DFT results

Crystal & Symmetry & System & Method & Remark & Result \\
\hline
GaN & - & zinc on the gallium site, charge 0, spin 1/2, about Cs symmetry, nucleus: N with 3 Ga at 1.94 to 1.95 Å and 1 Zn at 2.15 Å, with the most spin & r²SCAN on HSE06 geometries & in a test radical the isotropic part was over 25% off the all-electron value & isotropic ¹⁴N hyperfine coupling a 18.3 MHz; axial ¹⁴N hyperfine coupling b (A∥ = a + 2b) 13.1 MHz \\
N2OSi2 & Cmc2_1, no. 36 & iron on the silicon site, charge +1, spin 3/2, about C1 symmetry, nucleus: N with 2 Si at 1.74 to 1.76 Å and 1 Fe at 1.80 Å, 1.8 Å from the atom with the most spin & r²SCAN on HSE06 geometries & the ground state is unsure; in a test radical the isotropic part was over 25% off the all-electron value & isotropic ¹⁴N hyperfine coupling a 1.41 MHz; axial ¹⁴N hyperfine coupling b (A∥ = a + 2b) 2.99 MHz \\
beta-N4Si3 & P6_3/m, no. 176 & boron on the silicon site next to carbon on the nitrogen site, charge -1, spin 1/2, on the N site with 3 Si at a mean 1.73 Å, about Cs symmetry, nucleus: N with 3 Si at 1.72 to 1.74 Å, 2.92 Å from the atom with the most spin, mean of 2 alike & DD-PBE0 on HSE06 geometries & - & isotropic ¹⁴N hyperfine coupling a 2.75 MHz; axial ¹⁴N hyperfine coupling b (A∥ = a + 2b) 0.77 MHz; quadrupole coupling eQVzz/h of ¹⁴N -2.35 MHz; net spin on the atom (in its Voronoi cell) 0.012 electrons \\
AlN & - & silicon on the nitrogen site, charge +1, spin 1, about Cs symmetry, nucleus: N with 4 Al at 1.86 to 1.90 Å, 3.04 Å from the atom with the most spin, mean of 2 alike & PBEsol on HSE06 geometries & - & isotropic ¹⁴N hyperfine coupling a 6.98 MHz; axial ¹⁴N hyperfine coupling b (A∥ = a + 2b) 2.25 MHz; quadrupole coupling eQVzz/h of ¹⁴N 0.23 MHz; net spin on the atom (in its Voronoi cell) 0.090 electrons \\
monoclinic HfO2 & P21/c & N on O's site next to interstitial F, charge -1, spin 1/2, on the O site with 3 Hf at a mean 2.08 Å, about C1 symmetry, nucleus: N with 3 Hf at 2.10 to 2.15 Å and 1 F at 2.15 Å, part of the defect and with the most spin & PBEsol on HSE06 geometries & this charge is never the stable one & isotropic ¹⁴N hyperfine coupling a 21.0 MHz; axial ¹⁴N hyperfine coupling b (A∥ = a + 2b) 33.9 MHz; quadrupole coupling eQVzz/h of ¹⁴N 5.07 MHz; net spin on the atom (in its Voronoi cell) 0.722 electrons \\
quartz (O2Si) & P3_221, no. 154 & gallium on the silicon site next to nitrogen on the oxygen site, charge 0, spin 1, about C1 symmetry, nucleus: N with 1 Si at 1.77 Å and 1 Ga at 2.00 Å, part of the defect and with the most spin & HSE06 & - & isotropic ¹⁴N hyperfine coupling a 24.4 MHz; axial ¹⁴N hyperfine coupling b (A∥ = a + 2b) -22.1 MHz; quadrupole coupling eQVzz/h of ¹⁴N -5.02 MHz; field-gradient asymmetry η 0.03; net spin on the atom (in its Voronoi cell) 1.819 electrons; net s spin on the atom (in its PAW sphere) 0.041 electrons \\
4H-CSi & - & nitrogen on the carbon site next to a carbon vacancy, 4H polytype, charge 0, spin 1/2, on the hexagonal site of C and the quasi-cubic site of C, about Cs symmetry, nucleus: N with 3 Si at 1.79 to 1.80 Å, part of the defect, 3.62 Å from the atom with the most spin & r²SCAN on HSE06 geometries & in a test radical the isotropic part was over 25% off the all-electron value & isotropic ¹⁴N hyperfine coupling a -2.51 MHz; axial ¹⁴N hyperfine coupling b (A∥ = a + 2b) -0.18 MHz \\
HfO4Zr & Pc, no. 7 & nitrogen on the oxygen site, polar orthorhombic phase, Hf and Zr in alternate (001) planes, charge 0, spin 1/2, on the O site with 2 Hf and 1 Zr at a mean 2.11 Å, about C1 symmetry, nucleus: N with 2 Hf at 2.10 to 2.18 Å and 1 Zr at 2.20 Å, part of the defect and with the most spin & HSE06 & this charge is never the stable one & isotropic ¹⁴N hyperfine coupling a 18.5 MHz; axial ¹⁴N hyperfine coupling b (A∥ = a + 2b) 36.9 MHz; quadrupole coupling eQVzz/h of ¹⁴N 6.07 MHz; field-gradient asymmetry η 0.15; net spin on the atom (in its Voronoi cell) 0.841 electrons; net s spin on the atom (in its PAW sphere) 0.017 electrons \\
BN & F-43m, no. 216 & boron vacancy next to a nitrogen vacancy, charge +2, spin 1, about C3v symmetry, nucleus: N with 3 B at 1.52 to 1.53 Å, with the most spin, mean of 3 alike & PBEsol on HSE06 geometries & - & isotropic ¹⁴N hyperfine coupling a 19.7 MHz; axial ¹⁴N hyperfine coupling b (A∥ = a + 2b) 12.4 MHz; quadrupole coupling eQVzz/h of ¹⁴N 1.33 MHz; net spin on the atom (in its Voronoi cell) 0.479 electrons \\
GaInO4Zn & P2/m, no. 10 & nitrogen on the oxygen site next to a zinc-on-gallium antisite defect, Ga and Zn ordered in rows, charge +3, spin 1/2, on the O site with 1 Ga and 3 In at a mean 2.15 Å, about C1 symmetry, nucleus: N with 2 O at 1.34 to 1.35 Å and 1 In at 2.28 Å, part of the defect and with the most spin & PBEsol on HSE06 geometries & - & isotropic ¹⁴N hyperfine coupling a 26.3 MHz; axial ¹⁴N hyperfine coupling b (A∥ = a + 2b) 33.3 MHz; quadrupole coupling eQVzz/h of ¹⁴N 4.71 MHz; net spin on the atom (in its Voronoi cell) 0.555 electrons \\